Simulation summary

[HSE] Cs₃Au₃As₂ (R3̄m, No. 166): computed direct band gap = 1.95 eV
[HSE] NaY₂CuTe₄ (R3m, No. 160): computed direct band gap = 1.92 eV
[HSE] Na₃AlP₂ (Ibam, No. 72): computed direct band gap = 2.37 eV
[HSE] Rb2Li4UO6 (P-3m1): computed direct band gap = 4.18 eV
[HSE06+D3] AgHgSBr (Pmma, No. 51): computed direct band gap = 2.72 eV, calculated density = 6.74 g/cm^3 [experiment: AgHgSBr (orthorhombic): density 6.59 g/cm³ (X-ray density)]
[HSEsol] LuCu₂ScS₄ (Pm, No. 6): computed direct band gap = 2.24 eV, calculated density = 5.34 g/cm^3, formation energy with respect to competing phases = 4 meV/atom
[HSE] Li2MgZrO4 (P2/c): computed direct band gap = 6.24 eV
[HSE] LiAgIn₂Se₄ (Pmn2₁, No. 31): computed direct band gap = 1.60 eV